DFT results

HSE06 ΔSCF on r²SCAN geometries gives Bi on Ge's site next to N on Ge's site in diamond-cubic Ge (space group Fd-3m) (at the measured lattice, charge 0, atom: N with 3 Ge at 1.95 to 1.96 Å, part of the defect) (remark: such values missed their lab check; one k-point can split like atoms by about 0.3 eV) a N 1s core-level shift with respect to N_Ge in the -1 charge state of 0.28 eV.

r²SCAN on PBEsol geometries predicts that Mo randomly substituted for Ni in NiSi (nickel silicide) (space group Pnma) (12.0 per 100 lattice sites, or 24% of the Ni sites) (remark: a cell changed shape, which a film might not allow) has a N(E_F) of 0.37 states/(eV atom).